Relaxed structures from a DFT study of the reaction RuCl2(CO)3* → RuCl2(CO)2* + CO* on Al-terminated RuAl(100) precovered with 1.9 CH3CH(CH2)CH3 per nm²

They can include metastable forms and reference structures, such as a clean host or a free molecule. Learned potentials proposed many of the starting structures, and made any amorphous part.

A slab (Al48C8H18Ru36), relaxed in rev-vdW-DF2 with the first 48 atoms held:
110
Lattice="10.7907 0 0 -4.1503 9.9606 0 0 0 27.5" pbc="T T F"
Al 0 0 6
Al 4.15 0.83 6
Al 8.3 1.66 6
Al 1.66 2.49 6
Al 5.81 3.32 6
Al -0.83 4.15 6
Al 3.32 4.98 6
Al 7.471 5.81 6
Al 0.83 6.64 6
Al 4.98 7.471 6
Al -1.66 8.3 6
Al 2.49 9.131 6
Ru 2.075 0.415 7.496
Ru 6.225 1.245 7.496
Ru -0.415 2.075 7.496
Ru 3.735 2.905 7.496
Ru 7.886 3.735 7.496
Ru 1.245 4.565 7.496
Ru 5.395 5.395 7.496
Ru -1.245 6.225 7.496
Ru 2.905 7.056 7.496
Ru 7.055 7.886 7.496
Ru 0.415 8.716 7.496
Ru 4.565 9.546 7.496
Al 0 0 8.993
Al 4.15 0.83 8.993
Al 8.3 1.66 8.993
Al 1.66 2.49 8.993
Al 5.81 3.32 8.993
Al -0.83 4.15 8.993
Al 3.32 4.98 8.993
Al 7.471 5.81 8.993
Al 0.83 6.64 8.993
Al 4.98 7.471 8.993
Al -1.66 8.3 8.993
Al 2.49 9.131 8.993
Ru 2.075 0.415 10.489
Ru 6.225 1.245 10.489
Ru -0.415 2.075 10.489
Ru 3.735 2.905 10.489
Ru 7.886 3.735 10.489
Ru 1.245 4.565 10.489
Ru 5.395 5.395 10.489
Ru -1.245 6.225 10.489
Ru 2.905 7.056 10.489
Ru 7.055 7.886 10.489
Ru 0.415 8.716 10.489
Ru 4.565 9.546 10.489
Al -0.001 0.01 11.971
Al 4.147 0.843 11.969
Al 8.305 1.665 11.968
Al 1.663 2.495 11.979
Al 5.817 3.324 11.974
Al -0.817 4.153 11.996
Al 3.31 4.977 11.998
Al 7.459 5.81 11.977
Al 0.829 6.633 11.976
Al 4.979 7.465 11.971
Al -1.661 8.29 11.969
Al 2.492 9.118 11.969
Ru 2.076 0.409 13.518
Ru 6.227 1.234 13.515
Ru -0.415 2.101 13.537
Ru 3.739 2.933 13.539
Ru 7.914 3.743 13.523
Ru 1.248 4.561 13.549
Ru 5.366 5.39 13.534
Ru -1.255 6.2 13.53
Ru 2.91 7.029 13.536
Ru 7.051 7.893 13.525
Ru 0.413 8.723 13.514
Ru 4.565 9.545 13.512
Al -0.006 0.023 14.789
Al 4.145 0.851 14.781
Al 8.299 1.666 14.781
Al 1.666 2.494 14.803
Al 5.84 3.327 14.774
Al 7.445 5.803 14.801
Al 0.822 6.634 14.769
Al 4.977 7.467 14.793
Al -1.657 8.278 14.781
Al 2.494 9.107 14.788
Al -0.814 4.167 15.079
Al 3.305 4.968 15.108
H 7.997 5.433 16.89
H 4.696 2.707 17.126
C -1.04 4.146 17.096
C 3.207 5.039 17.135
H 2.207 3.123 17.325
H 9.454 3.109 17.347
H -0.769 6.868 17.35
H 2.397 5.765 17.352
H 4.129 5.509 17.536
H -0.056 4.295 17.574
C -2.048 5.132 17.694
C 2.934 3.743 17.912
C 4.204 2.912 18.094
C -1.383 6.428 18.154
H 7.367 3.621 18.447
H -2.125 7.18 18.469
H 3.996 1.941 18.572
H 4.925 3.457 18.724
C 7.887 4.523 18.806
H -0.714 6.228 19.008
H 1.361 4.573 19.189
H 7.129 5.233 19.176
C 2.294 3.998 19.282
H 8.525 4.226 19.654
H 2.063 3.056 19.807
H 2.984 4.58 19.915
